Task: estimate the r2SCAN+rVV10 result for initially bare Mo(110), after adsorbing 14.3 S per nm² (0.84 nm² cell) (remark: a rebuilt layer, which a real surface needn't reach; from a provisional projection).
Answer: mean ICOHP of the intact Mo–Mo back bonds before modification, for surface Mo bonded to 1 S of the added atoms -2.03 eV and avg. ICOHP (Mo–Mo back bonds, intact), after modification, surface Mo bound to 1 added S -1.90 eV

Q: What does r2SCAN+rVV10 give for monolayer MoS2, after adsorbing 5.7 H per nm² (1.40 nm² cell) (remark: from a provisional projection; this coverage is unstable against its neighbours, or a lower structure was missed)?
A: The back-bond strength as mean ICOHP before modification, S–Mo bonds that stay intact at surface S bonding to 1 added H is -3.46 eV and the final-state average ICOHP of the unbroken back bonds to Mo of surface S atoms having 1 added H neighbors is -2.25 eV.